Crystal  Symmetry  Case  Functional  Remark  Maximum zone-center phonon frequency (no LO-TO splitting) [cm⁻¹]
ordered Sn0.5Ge0.2Si0.3  R3m  at 2 GPa  PET-MAD-S 1.6 (machine-learned potential)  without LO-TO splitting  400
InZn2Sr  F-43m  -  LDA  without LO-TO splitting  177
PtNaRbH2  R3m  -  LDA  without LO-TO splitting  2095
Al4ZnSb4S  R3m  -  GGA-PBEsol  without LO-TO splitting  429
Li2GeTe3  Imm2  -  PET-OMAD-S (machine-learned potential)  without LO-TO splitting  355
BaS3 (barium trisulfide)  Aea2  +2.4% uniaxial strain along [010], other dimensions held  r²SCAN  without LO-TO splitting  475
Sn4HfS6Se4  P3m1  -0.75% biaxial strain in the (0001) plane  r2SCAN+D3(BJ)  without LO-TO splitting  358
In4PAs2Sb  P-42m  -  r²SCAN  without LO-TO splitting  287
Cu2ZnSiS2Te2  C2  -1.5% biaxial strain in the (001) plane  r²SCAN  without LO-TO splitting  471
C2H2O4  P21/c  at 3 GPa  rVV10  without LO-TO splitting  2722
BaLiAs  P-6m2  -  rev-vdW-DF2  without LO-TO splitting  352
MgRb2I3Cl  Immm  -  r²SCAN  without LO-TO splitting  254
CsVN2  Fd-3m  -  PET-OMAD-S (machine-learned potential)  without LO-TO splitting  1037
Al2Ga3N4P  R3m  -1% biaxial strain in the (10-10) plane  GGA-PBEsol  without LO-TO splitting  731
omega-tantalum  P6/mmm  -  HSE03  without LO-TO splitting  154
Zn2CdMgS4  P-42m  +2% biaxial strain in the (001) plane  GGA-PBEsol  without LO-TO splitting  345